DFT results

We ran r²SCAN+U on VMoO5 (Cm, No. 8) (300 K) and found that its lattice thermal conductivity within one 100 nm grain (a) is 3.4 W/(m K), its lattice thermal conductivity within one 100 nm grain (b) is 9.2 W/(m K) and its lattice thermal conductivity within one 100 nm grain (c) is 3.6 W/(m K). When ZnC6H2O4N2·2H2O (P-1, No. 2) is calculated with r²SCAN and r²SCAN+rVV10, the static dielectric constant is 4.8.